DFT results

According to WC, FeNi₂S₄ (C2/m, #12) has a total magnetic moment per atom of 0.31 μB per atom.
According to r2SCAN meta-GGA, Lu2BiSbO6 (R3) (-0.5% biaxial strain in the (0001) plane) (remark: without LO-TO splitting) has a top zone-centre optical mode of 700 1/cm.
At the CHGNet 0.3.0 (machine-learned potential) level, PtGe (Imm2, #44) (constrained to the SnGe lattice) shows a largest normal-mode wavenumber at the simulation cell's Brillouin-zone center of 247.5 1/cm.
At the r2SCAN meta-GGA level, Ti₄C₂SbP (P6̄m2, #187) shows a phonon-limited in-plane resistivity ρab at 300 K of 43.20 uOhm cm, a c-axis ρe-ph at 300 K of 145.8 uOhm cm, a total EPC strength λ of 0.794 and an electron mean free path (EMFP) at 300 K of 3.251 nm.
According to GAM, CsAsSTe (R3m, #160) (remark: doubtful) has a reciprocal of the direction-averaged inverse hole effective mass of 0.679 mₑ.
According to PET-OMat-S (machine-learned potential), LaYCo (Immm) (+0.8% uniaxial strain along [100]) (remark: without LO-TO splitting) has a top zone-centre optical mode of 175 1/cm.
At the r²SCAN+D3(BJ) level, HfSnS₂Te₂ (P3m1, #156) (+3% uniaxial deformation along [112̄0]) (remark: doubtful: two programs disagree under rVV10) shows a unit-cell edge length c of 12.81 Å.
At the r2SCAN meta-GGA level, Na2PbSb2 (Ibam) shows a ΔEf of -0.24 eV per atom.